Computed values

| Compound | Space group | System | Method | Remark | Result |
|---|---|---|---|---|---|
| Al1 Cr1 | Fd-3m | - | DFT-HSE06 | - | calculated minimum direct band gap 1.847 eV; largest local magnetic moment (spin contribution) 3.082 Bohr magnetons |
| Cd2SO4 | P2/c | - | LDA+U | - | electron effective mass 0.36 m0 |
| MgGeN2 | R-3m | - | r2SCAN+D3(BJ) | - | volume 9 Å3/atom |
| La2 Si1 Zn1 | P4/mmm | - | DFT-HSE06 | - | calculated energy gap 0.0 eV |
| NbI5 | P-1 | - | r2SCAN+D3(BJ) | - | maximum distance from Nb to its first-shell neighbors 2.950 Å |
| Ag1 Cu2 In1 Ni2 | P-6m2 | - | DFT-PBEsol | - | electronic density of states near the Fermi level (within about 0.2 eV) 0.521 states/eV per atom |
| B2 In4 P5 Sb1 | P3m1 | at the lattice parameters of Ga4B2P5Sb | LAK | doubtful | electronic density of states near the Fermi level (within about 0.4 eV) 0.107 states/eV per atom |
| Sn3SSe3Te2 | P3m1 | - | rev-vdW-DF2 | - | volume 27 Å3/atom |
| dreyerite (BiVO4) | - | under biaxial strain of -1.6% in the (100) plane | DFT-PBEsol | - | directionally averaged hole effective mass (harmonic mean) 0.701 m0; ΔE vs. the undeformed cell 7.356 meV per atom; average in-plane normal stress (+ tensile, − compressive) -5.035 GPa |
| Cs2 Se3 Sn1 Te1 Zn1 | Cm | - | PBE0 | - | calculated energy gap 3.1 eV |
| B2 Co1 Fe2 | Immm | - | N12 | - | magnetization M 0.7 μ_B/atom |
| C4H6N4O3S2 | P-1 | 2 GPa | DFT (LDA) | - | calculated energy gap 3.2 eV |
| Br1 H1 I1 Lu1 | P3m1 | - | optPBE-vdW | doubtful: it includes the strain energy of another functional's geometry | formation energy from the elements -1.5 eV per atom |
| As1 Hf4 Rh4 Sb3 | P-43m | - | DFT-PBEsol | - | directionally averaged hole effective mass (harmonic mean) 0.355 m0; Hill shear modulus 68.27 GPa; Hill-averaged Young's modulus 179.3 GPa; c11 241.4 GPa; c12 119.4 GPa |
| MgV2O5 | Cmcm | +1.2% uniaxial strain along [001] | DFT-PBEsol | - | largest local magnetic moment (spin contribution) 0.985 Bohr magnetons; ΔE vs. the undeformed cell 0.524 meV per atom; σ (uniaxial, tension positive) 1.255 GPa |
| C6H6N2OS2 | P2_1 | 2 GPa | r2SCAN+D3(BJ) | without LO-TO splitting | highest optical phonon frequency at Γ 3527 cm^-1 |
| F6 Pt1 Sr1 | Fm-3m | under biaxial strain of +4.5% in the (001) plane | DSH | - | calculated minimum direct band gap 9.273 eV |
| C26H12Se8 | P-1 | - | r2SCAN+D3(BJ) | doubtful | electron effective mass 4.38 m0 |
| Ba2 O5 W1 | Pnma | - | DFT-r2SCAN | - | volume 15 Å3/atom |
| Sn1 Te10 Zr4 | C2/m | - | SCAN+rVV10 | doubtful: it includes the strain energy of another functional's geometry | formation energy from the elements -0.8 eV per atom |
| As2 K1 Pb2 Rb1 | P3m1 | - | DFT-HSE06 | - | electron effective mass 0.23 m0 |
| W4BC | P2/c | -1.5% biaxial strain in the (100) plane | DFT-r2SCAN | - | volume 13 Å3/atom |
| Zr4Rh4Sb3As | P-43m | - | M06-SX | - | calculated energy gap 1.7 eV |
| Al1 Pt2 Ti1 | Fm-3m | - | LDA (VWN) | - | electronic density of states near the Fermi level (within about 0.2 eV) 0.855 states/eV per atom; Fermi velocity averaged over the Fermi surface 3.887 10⁵ m/s |